Rb2BaPuO5 (space group Immm) by r2SCAN → shortest Pu–O bond length 2.02 Å, shortest Rb–O bond length 2.83 Å, shortest Ba–O bond length 2.99 Å
Ni6PdAl (space group P4/mmm) by r2SCAN → shortest Ni–Al bond length 2.48 Å, shortest Ni–Ni bond length 2.48 Å, shortest Ni–Pd bond length 2.53 Å
NaLi2AlF6 (space group R3) by r2SCAN → shortest Al–F bond length 1.81 Å, shortest Li–F bond length 1.88 Å, shortest Na–F bond length 2.18 Å
ZrIr3B4 (space group P63/m) by r2SCAN → shortest B–B bond length 1.76 Å, shortest Ir–B bond length 2.15 Å, shortest Zr–B bond length 2.59 Å